With harmonic transition-state theory on rev-vdW-DF2, we obtain for the reaction Ru(PhEt)(chd)* + O* → Ru(chd)* + cyclo[C(CH2CH3)CH(O)CHCHCHCH]* on Ru(10-11) (PhEt: ethylbenzene, chd: 1,3-cyclohexadiene) (remark: this method missed its lab check on barriers; an adsorbed state has a lower form, perhaps behind a barrier; a lower path, on which other bonds change too, may exist; only an estimate, as no saddle converged) a log10 of the forward rate constant in s⁻¹ at 200 °C, per site at unit coverages of -2.8, a log10 of the forward rate constant in s⁻¹ at 300 °C, per site at unit coverages of 0.1 and a log10 of the forward rate constant in s⁻¹ at 400 °C, per site at unit coverages of 2.1. With rev-vdW-DF2, we obtain for an ordered monolayer of the carboxylic acid C7H5F9O2 (R-COOH → RCOO* + ½ H2, R = 1H,1H,2H,2H-perfluorohexyl) on bare Ir(111) surface (molecules packed at 3.14 per nm², 2 to a cell) (remark: this kind of calculation missed its lab check; such changes were mostly too negative) a ΔΦ of 0.05 eV. Calculations on the band of the Rh-O stretch of O bonded to Mo and Rh (2 modes per cell) at the reacting site before the step MoO2Cl* → MoO2* + Cl* (earlier: MoO2Cl2 dissociates at its bond to Cl) on clean Rh(111) surface (cell covering 1.0 square nanometres) with r2SCAN+rVV10 (remark: such values missed their lab check in r2SCAN+rVV10) yield a harmonic vibrational frequency of the band's lowest mode of 348 cm⁻¹ and a harmonic frequency ω of the band's highest-frequency mode of 376 cm⁻¹. Calculations on the intermediate in H₃O⁺-mediated acid hydrolysis of the Si-O bond of Si(OSiH₃)(OH)₂-OH, a SiO₂ cluster model, in aqueous solution (3 further explicit waters, etchant at 1 mol/L, associative path; at this point: adduct) with B3LYP-D4/C-PCM yield a Si-O bond distance (bond to the leaving group) of 1.811 Å. With B2GP-PLYP-D3(BJ)//ωB97X-D3(BJ), we obtain for gaseous Y(NMe2)2(OH) (name: bis(dimethylamido)(hydroxo)yttrium) (remark: not checked against measurements) an ionization energy without geometry relaxation of 7.53 eV, an adiabatic ionization energy (AIE) of 6.93 eV, a vertical first electron affinity of 0.14 eV, an electron affinity E(optimized neutral) − E(optimized anion) of 0.39 eV and an anion VDE of 0.59 eV. With ωB97X-D3(BJ), we obtain for the gas-phase ligand-exchange reaction Ta(N(CH₃)₂)5 + SiH₂Cl₂ → Ta(N(CH₃)₂)4Cl + SiH₂ClN(CH₃)₂ a TS entropy at 298 K and 1 bar relative to separated reactants (singlet pathway, step 2 of 2) of -234.4 J/(mol K) and a change in zero-point energy from the free reactants to the transition state of step 2 of 2 on the singlet surface of 17.4 kJ mol⁻¹. With r2SCAN, we obtain for an O atom (bonded to 3 In and 1 Zn at 1.99 to 2.47 Å) in amorphous In-Zn oxide (In:Zn = 1:2) (defect-free, quenched sample 3) (remark: such values missed their lab check; a learned potential made the glass) a ¹⁷O NMR quadrupolar coupling parameter C_Q of 1.05 MHz and an EFG tensor asymmetry of 0.60. Calculations on Cl_i in a supercell of amorphous HfO₂ between TiN(001) electrode slabs (at interface 1, 2.3 Å away from the last atomic plane of the electrode, 8.6×10¹³ cm⁻²) with PBEsol (remark: one site in one model; the defect moves or rebonds away from this site; includes a wider rearrangement of the stack; not checked against measurements) yield a formation energy with EF at the electrode Fermi level, relative to Cl₂ molecules of -0.77 eV. With PBEsol on HSE06 geometries, we obtain for the carbon-carbon pair (C_N–C_N) in h-boron nitride (at the measured lattice, charge -1, spin 1/2, about C2v symmetry, nucleus: B with 3 N at 1.43 to 1.46 Å, 2.91 Å from the atom with the most spin, mean of 2 alike) an a_iso(¹¹B) of -1.10 MHz, a ¹¹B anisotropic hyperfine constant b (A∥ = a + 2b) of 0.28 MHz, a nuclear quadrupole coupling constant of ¹¹B of 3.43 MHz and a spin density integrated over the atom's Voronoi cell of 0.000 electrons. Calculations on the band of the W-O stretch of O bonded to Mo and three W (mixed with the Mo-O stretch of O bonded to Mo and three W; the highest in wavenumber of 3 such; one mode per cell) at the reacting site after the step MoO2Cl* → MoO2* + Cl* (earlier: MoO2Cl2 dissociates at its bond to Cl) on clean W(110) surface (cell covering 1.1 square nanometres) with PBEsol (remark: other bonds also changed, which the equation doesn't show; the product may have lower forms) yield a mean length of the bonds involved in the stretch of 2.112 Å. With TASK on r2SCAN+rVV10 geometries, we obtain for a shorted capacitor of polar (Pca21) Hf0.5Zr0.5O2 (001) between Si-ended CoSi2(001) electrodes (8 cation planes thick, ordered alloy, fluorite-type CoSi2 strained to fit the film, abrupt single-domain model, polarization counted from cubic fluorite, with 1/2 O removed and 1/2 N added for each outermost cation at its top interface, polarized away from the top interface) (remark: not checked against measurements; the electrode is strained by up to 5.1%) a normal component of the electric field within the film (negative if directed against the polarisation) of 0.0 MV/cm. With PBEsol ΔSCF on r2SCAN+rVV10 geometries, we obtain for a C atom (in C6H14N; bonded to 3 H and C; one of 4 alike) of the adsorbed product of the step SiH3* → SiH2* + H* (earlier: SiH3(NiPr2) dissociates at its bond to NiPr2) on bare (101̄0) facet of hexagonal wurtzite ZnO (surface coverage 0.75 nm⁻²) (remark: its lab check passed, but had no case like this; the product may have lower forms) a BE(C 1s) relative to E_vac of the surface prior to adsorption (single-line experimental calibration) of 289.28 eV. Calculations on an interstitial O defect in the near-interface region of a SiO₂/4H-SiC(11̄00) stack (0.0 Å into the 4H-SiC from interface 2, bonded to 2 Si at charge +1, bonded to 2 Si at charge -2) with r2SCAN (remark: one site in one model; the defect moves or rebonds away from this site; the same calculation in HSE06 missed its lab check) yield a trap energy ET − EV for the 0/-2 transition, with EV of 4H-SiC of 2.19 eV. Calculations on substitutional iron on the zirconium site (Fe_Zr) in monoclinic zirconia (spin state with total moment 5 μB for defect charge +1 and 4 μB for defect charge 0) with DD-r2SCAN (remark: the spin is unsure; a lower electronic state was found; such values missed their lab check) yield a ħω_eff, charge state q = +1, along the +1/0 configuration coordinate of 33 meV, a lattice relaxation energy in charge state 0, starting from the relaxed structure of charge state +1 of 1.36 eV, a mean number of phonons emitted (Huang–Rhys factor) on relaxing in charge state 0 from the charge +1 geometry of 34, a ħω_eff, charge state q = 0, along the +1/0 configuration coordinate of 35 meV and a photoluminescence linewidth at 0 K for recombination of a conduction-band electron with the defect in charge state +1 of 0.56 eV. With PBEsol on HSE06 geometries, we obtain for the oxygen-magnesium pair (O_P–Mg_Ga) in 3C-gallium phosphide (charge -1, spin 1/2, about Cs symmetry, nucleus: P with 4 Ga at 2.35 to 2.36 Å, 5.95 Å from the atom with the most spin, mean of 2 alike) (remark: the isotropic part lacks core polarization; in a test radical the isotropic part was over 25% off the all-electron value) an isotropic hfcc a(³¹P) of 74.3 MHz and a dipolar ³¹P hyperfine coupling T (A∥ = A_iso + 2T) of 5.59 MHz. Calculations on H₃O⁺-assisted hydrolytic cleavage of the Ge–O linkage of GeF₃-OSiH₃ (a molecular model of SiGe oxide) in water (explicit solvation by 3 further H2O, 1 mol dm⁻³ etchant, by an associative mechanism) with ωB97M-V/C-PCM//B3LYP-D4 (remark: this method missed its lab check) yield a relative Gibbs energy of intermediate 1 (adduct, 25 °C, separated reactants = 0) of 42.1 kJ mol⁻¹, a ΔG‡(TS2) with respect to the separated reactants for Ge–O bond formation at 25 °C of 29.0 kJ mol⁻¹, a second-intermediate free energy referenced to the free reactants (adduct, 25 °C) of 8.2 kJ mol⁻¹, a Gibbs free energy of TS3 (H transfer) relative to the separated reactants at 25 °C of 24.5 kJ mol⁻¹, a ΔG(INT3, adduct) vs. separated reactants at 25 °C of 3.8 kJ mol⁻¹ and a ΔG of adduct intermediate IM4 with respect to the separate reactants at 25 °C of 13.8 kJ mol⁻¹. With ωB97M-V//ωB97X-D3(BJ), we obtain for the gas-phase dissociative ionization e⁻ + Hdmae → NMe2⁺ (rearranged) + CH2CH2OH + 2 e⁻ (parent molecule: 2-dimethylaminoethanol) a thermochemical threshold at 0 K of 9.15 eV. With HSE06, we obtain for a tin-vacancy complex (V_C–Sn_C) in carbon (C) (space group Fd3̄m) (charge 0, spin 1, about D3d symmetry, nucleus: C with 4 C at 1.52 to 1.55 Å, 2.4 Å from the atom with the most spin, mean of 12 alike) a smallest-magnitude principal value of the ¹³C hyperfine tensor of 3.52 MHz, an A(¹³C) principal value (second largest in magnitude) of 3.60 MHz, a ¹³C hyperfine principal value Azz (largest in magnitude) of 7.10 MHz and a core-polarization contribution to the ¹³C isotropic hyperfine coupling constant of -1.11 MHz. With LDA on r2SCAN+rVV10 geometries, we obtain for the Mo/o-Hf₀.₅Zr₀.₅O₂/Mo stack in short circuit ((001)-oriented Pca2_1 film, (110)-oriented metal) (film of 8 cation layers, cation-ordered alloy, lattice-matched bcc Mo, sharp interfaces and one domain, cubic fluorite as the P = 0 reference, first metal plane of the top electrode made of Ta, P up, toward the top interface) (remark: the same calculation in HSE06 missed its lab check) an electron Schottky barrier height with polarization pointing away from the interface of 1.26 eV, an electron SBH at the interface on the head side of the polarization vector of 0.96 eV, a p-type Schottky barrier with polarisation pointing away from the interface of 2.73 eV and a hole injection barrier at the electrode to which the polarization points of 3.03 eV. Calculations on the ligand transfer O* + SF4 → O-SF3* + F*, which hands F to a top Ti atom (originally bonded to 5 O) on TiO₂ (rutile, P4₂/mnm, clean (110) surface) (simulation cell with a 1.15 nm² cross-section parallel to the surface) with rev-vdW-DF2//r2SCAN+rVV10 (remark: not checked against measurements; sensitive to the slab's thickness) yield an adsorption energy E_ads prior to reaction, with negative values for exothermic adsorption of -0.69 eV and a ΔE from the separated reactants to the product of -1.32 eV. With HSE06, we obtain for substitutional nitrogen on the tellurium site (N_Te) in BiSbTe₃ (space group P2/m) (ordered alloy, site 2n, 1 × Sb + 2 × Bi at ⟨d⟩ = 3.04 Å) (remark: this method missed its lab check) a highest stable defect charge state of 0.00 e and a lowest stable defect charge state of -1 e. With DD-RSH-CAM, we obtain for Y on Mo's site in 2H-MoS2 (space group P63/mmc) (remark: this method missed its lab check) a lowest stable defect charge state of -2 e. With PBE0-D3(BJ)//ωB97X-D3(BJ), we obtain for the gas-phase insertion Ti(CH3)2Cp2 + SiH2 → Ti(SiH2CH3)(CH3)Cp2 (remark: the same calculation in ωB97M-V missed its lab check on transition metals' reaction enthalpies) a heat of reaction ΔH at 298 K of -302.8 kJ mol⁻¹. Calculations on the second TS in the cleavage of the Si-N bond of Si(NHSiH₃)(NH₂)₂-NH₂ by H₃PO₄ with H₃O⁺ in water (cluster model of Si₃N₄) (3 further explicit waters, etchant at 1 mol/L, its parts already together, associative path; at this point: Si-N breaks) with ωB97M-V/SMD//B3LYP-D4 yield a Wiberg bond order (WBO) of the silicon–nitrogen bond to the leaving group of 0.09, a charge of the central Si in Knizia's intrinsic atomic orbital scheme of 1.82 e and a net atomic charge of the leaving N from IAO population analysis of -0.87 e. Calculations on the reaction SiCl4 → SiCl3* + Cl* (dissociative adsorption) on clean amorphous InGaZnO₄ surface (calculated in a cell of 1.16 square nanometers) with r2SCAN+rVV10 (remark: not checked against measurements; one patch of a glass that a learned potential made) yield a binding energy of the reactant to the surface (negative if bound) of -1.36 eV, a ΔE_rxn (separated reactants → product) of -3.00 eV and a reaction energy referenced to the separated reactants, for the most favorable site found of -3.10 eV. With HSE06, we obtain for polar o-Hf₀.₅Zr₀.₅O₂ co-doped on the cation sublattice with Sc (6.25%) and P (6.25%) (0 GPa, Hf₁₄Zr₁₄Sc₂P₂O₆₄ quasirandom supercell, single configuration, single domain, 1-axis on the long axis, 3-axis on the polarization vector as defined from cubic fluorite) (remark: not checked against measurements; linear only in small strains) an elastic stiffness constant C11 of 313 GPa, an elastic stiffness constant C22 of 350 GPa, an elastic stiffness constant C33 of 334 GPa, an elastic stiffness constant C23 of 126 GPa, an elastic stiffness constant C13 of 91 GPa and an elastic stiffness constant C12 of 121 GPa. Calculations on a Cl atom (in CH3Cl2Si; bonded to Si, and to Ti of the surface; one of 2 alike) of reacted SiMeCl3 (split into CH3Cl2Si (on Ti) and Cl (on Ti)) on bare TiN(100) (coverage 0.86 per nm²) with PBEsol ΔSCF on r2SCAN+rVV10 geometries (remark: its lab check passed, but had no case like this; other products may be lower) yield a Cl 2p3/2 BE (vs. EF, one-point calibration to experiment) of 199.70 eV. Calculations on CH₃C(O)₂CHC(CH₃)O* dissociation to acac* and O* on Pt(111) (acac: acetylacetonate) with RPBE//rev-vdW-DF2 (remark: not checked against measurements) yield an energy of reaction with all species adsorbed separately of -0.07 eV. Calculations on the etch step (*NH)2(*O)Si(OH) + HF(g) + NH3(g) → (*NH)2SiF(OH) + *OH + NH3(g) (HF breaking the Si-O back bond, with NH3 as the proton's relay) on amorphous Si₂N₂O with NH₂, OH and NH surface densities of 1.7, 3.4 and 3.4 nm⁻², respectively (central Si with r(Si–O) = 1.62, 1.66 Å and r(Si–N) = 1.70, 1.73 Å before reaction, scissile bond 1.66 Å, A_cell = 1.18 nm²) with r2SCAN+rVV10 (remark: its edge-sharing tetrahedra may be unusually reactive; one patch of a glass that a learned potential made; one site of one small amorphous model; the surface is metastable, as it has a lower form) yield a length of the newly formed Si–F bond in the product of 1.59 Å and a length of the newly formed O–H bond in the product of 0.99 Å. Calculations on the gas-phase dissociation Ta(NMe2)2⁺ → Ta(NMe2) + NMe2⁺ (rearranged) with ωB97M-V//ωB97X-D3(BJ) (remark: not checked against measurements; a ground state's spin is unsure; spin-contaminated) yield a ΔE_diss(0 K) of 3.86 eV. With rev-vdW-DF2, we obtain for SiHCl₂ adsorbed on Cl-precovered (9.1 nm⁻²) Si-terminated NbSi₂(101̄2) (1.53 nm² of surface per periodic cell) (remark: the surface itself rearranges; the layer rearranges into a higher form than its reference, and a lower one may exist; the layer has a lower arrangement that the search missed; the search may have missed a lower arrangement of the layer; may include a further rebuilding of the surface) a net adsorbate charge (Bader partitioning of the electron density) of -0.05 e, an adsorption-induced work function shift Δφ of 0.19 eV and a wavenumber of the stiffest harmonic adsorbate mode of 2153 cm⁻¹. Calculations on P on N's site next to interstitial F in wurtzite GaN (space group P63mc) (charge -1, Cs symmetry, local vibrational mode: the 4th highest of 9, mostly of atoms other than the defect's F, in a phonon gap) with r2SCAN (remark: its lab check passed, but had no case like this; the structure may be metastable in r2SCAN) yield a Δω_harm (¹⁴N → ¹⁵N at an N site 2.40 Å from the defect F) of -12.2 cm⁻¹.